DD-RSH-CAM predicts that Hf on the Ta site in wolframite-type scandium tantalate (on 1 of 4 sublattice sites) has a calculated maximum gap around the Fermi energy of 5.258 eV, a net spin magnetization integrated over the cell of 1 Bohr magnetons and a largest atomic spin magnetic moment of 0.448 Bohr magnetons.
r2SCAN+rVV10 gives P on the O site in a sheet of HPbOI (doped with 25% phosphorus) a calculated maximum gap around the Fermi energy of 1.431 eV and a calculated E_LUMO − E_HOMO of 0.000 eV.
DD-RSH-CAM predicts that Bi on the Ca site in β-calcium nitride (on 1 of 18 sublattice sites) has a calculated maximum gap around the Fermi energy of 1.161 eV, a calculated E_LUMO − E_HOMO of 1.161 eV, a net spin magnetization integrated over the cell of 1 Bohr magnetons and a largest atomic spin magnetic moment of 0.189 Bohr magnetons. In the lab, undoped Ca3N2 (α, anti-bixbyite, Ia-3) shows a band gap of 1.55 eV.
HSE predicts that In substituting for Zn (site 2 of 2) in CdHgZn2Se4 [P1] (1 in 8) has a calculated maximum gap around the Fermi energy of 0.941 eV and a calculated E_LUMO − E_HOMO of 0.000 eV.
PBE0 gives a neutral vacancy on the O sublattice (site 4 of 4) in TiWO4 [P2_1] (calculated in a cell of 24 atoms) a calculated maximum gap around the Fermi energy of 1.196 eV and a calculated E_LUMO − E_HOMO of 1.196 eV.
DD-RSH-CAM gives Li4SeO5 [C2/c] a calculated maximum gap around the Fermi energy of 7.296 eV and a calculated E_LUMO − E_HOMO of 7.296 eV.
HSE gives Al2In4P3As3 [Pmm2] a calculated maximum gap around the Fermi energy of 1.445 eV and a calculated E_LUMO − E_HOMO of 1.445 eV.
r²SCAN predicts that BaCrO4 [Pnma] has a calculated maximum gap around the Fermi energy of 3.232 eV and a calculated E_LUMO − E_HOMO of 3.232 eV. In the lab, it shows a band gap of 2.63 eV.
HSE predicts that B on the Zn site in AlZnPS [R3m] (on 1 of 16 sublattice sites) has a calculated maximum gap around the Fermi energy of 2.771 eV and a calculated E_LUMO − E_HOMO of 0.000 eV.
r²SCAN predicts that a neutral vacancy on the O sublattice (next to 3 Al and 1 Mg) in Al3GaMg2O8 [R3m] (calculated in a cell of 56 atoms) has a calculated maximum gap around the Fermi energy of 2.448 eV and a calculated E_LUMO − E_HOMO of 1.958 eV.
GGA-PBEsol predicts that RhSmSr3O6 [R-3c] has a calculated maximum gap around the Fermi energy of 1.163 eV and a calculated E_LUMO − E_HOMO of 0.000 eV.
r²SCAN predicts that Ag on the Cu site in CuMg5O6 [C2/m] (on 1 of 4 sublattice sites) has a calculated maximum gap around the Fermi energy of 2.420 eV and a calculated E_LUMO − E_HOMO of 0.590 eV.
HSEsol predicts that Ba4SbSe2Br [I4/mmm] has a calculated maximum gap around the Fermi energy of 0.933 eV and a calculated E_LUMO − E_HOMO of 0.933 eV.
HSE gives AlB2N3 [P6_3mc] a calculated maximum gap around the Fermi energy of 5.194 eV and a calculated E_LUMO − E_HOMO of 5.194 eV.
DD-RSH-CAM predicts that P on the N site in PbNiK2N6O12 [Fm-3] (on 1 of 12 sublattice sites) has a calculated maximum gap around the Fermi energy of 5.297 eV, a calculated E_LUMO − E_HOMO of 5.297 eV, a net spin magnetization integrated over the cell of 4 Bohr magnetons and a largest atomic spin magnetic moment of 1.822 Bohr magnetons.
HSE predicts that Cd on the Li site in trigonal lithium potassium sulfate (on 1 of 6 sublattice sites) has a calculated maximum gap around the Fermi energy of 3.305 eV, a calculated E_LUMO − E_HOMO of 1.705 eV, a net spin magnetization integrated over the cell of 1 Bohr magnetons and a largest atomic spin magnetic moment of 0.203 Bohr magnetons.